Compound  Space group  Case  Functional  Remark  Result
V3Mn2Al2  R-3m  neutral Al vacancy, 28-atom cell  DFT-r2SCAN  doubtful: the result may have an error that comes from the set-up or the analysis  average outward displacement of the defect's nearest neighbors -0.042 Å
ordered Sn0.1875Ge0.1875Si0.625  Cm, no. 8  V_Sn^× (next to 3 Ge and 1 Sn), 32-atom host supercell  DFT-r2SCAN  -  average outward displacement of the defect's nearest neighbors -0.361 Å; max. displacement of host atoms 0.533 Å
AgCo4Nb  F-43m, no. 216  Nb_Co^×, 24-atom host supercell  DFT-r2SCAN  -  average outward displacement of the defect's nearest neighbors 0.062 Å; max. displacement of host atoms 0.095 Å
PtSbAs  P2_13, no. 198  Sb_As^×, 48-atom host supercell  DFT-r2SCAN  -  average outward displacement of the defect's nearest neighbors 0.085 Å; max. displacement of host atoms 0.117 Å